non-crystalline In–Ga–Zn oxide with [In]:[Ga]:[Zn] = 5:1:6, In atom (with a share of the trapped electrons; neighbours O at 2.12, 2.13 and 2.28 Å; nearest metal Zn at 2.59 Å; 2.67 Å from the defect) at interstitial H (charge -1; as a hydroxyl; nearest metals In at 2.6 Å, Zn at 2.6 Å, In at 2.7 Å, Zn at 2.7 Å and In at 2.8 Å); HSE06 ΔSCF on r²SCAN geometries (remark: not checked against measurements; a learned potential made the glass; the structure isn't a minimum in HSE06; it may ionize in a larger cell; metals trap two of the electrons, and in HSE06 such forms are almost never as stable as charge +1; without the cell's charged background, about 0.2 eV higher per unit of positive charge); core-level In 3d binding-energy shift (relative to its element's mean in the defect-free film) -0.42 eV